MgSiO3 (C2/m) by PBE → electron band mass 0.42 m_e
Cd3F2Br2Cl2 (Fmmm) by PBE+D3 → electron band mass 0.30 m_e
ordered Ge₂Sn₀.₅Si₀.₅N₄ (Pm, #6) by PBE → electron band mass 0.25 m_e
ordered Na₀.₅Li₀.₅Ta₀.₅Nb₀.₅O₃ (R3, #146) by PBE → electron band mass 1.17 m_e
MoSSe (P63mc), sheet, 2 layers by LDA (remark: doubtful) → electron band mass 0.54 m_e
ordered MgSn₀.₅Ge₀.₅O₃ (R3, #146) by PBE → electron band mass 0.27 m_e
HfSnS₄ (Imma, #74) by PBE → electron band mass 0.18 m_e
rhombohedral molybdenum disulfide, two-dimensional (2D) nanosheet, 1 layer by non-SCC DFTB+LJ (tight binding) → electron band mass 0.61 m_e
ordered SrAl₀.₂₅Ga₀.₇₅SiH (P3m1, #156) by r²SCAN → electron band mass 0.28 m_e
rucklidgeite (PbBi2Te4) (R-3m), sheet, 2 layers by optB88-vdW → electron band mass 0.10 m_e
Mg₅Cd₂Se₇ (Immm, #71) by LDA (remark: doubtful: the gap is so narrow that the bands may be inverted) → electron band mass 0.31 m_e
AlCl3 (C2/m), sheet, 2 layers by r2SCAN+D3(BJ) (remark: doubtful) → electron band mass 1.16 m_e